Computed values

amorphous SiO2 surface with 4.1 OH groups per nm², band of the symmetric Si-Cl stretch of Cl bonded to Si (mixed with the motion of the slab's own bonds; skeletal bend at Si bonded to three Cl and O; one mode per cell) at the reacting site before the step O-H* + O-SiCl3* → (O)2SiCl2* + HCl (earlier: SiCl4 binds at O-H and loses Cl as HCl), 1.5 nm² cell; r2SCAN+rVV10 (remark: one small patch, and a learned potential made the glass; less sure, as it couples to atoms that were held); share of the named motion in the band: 61 %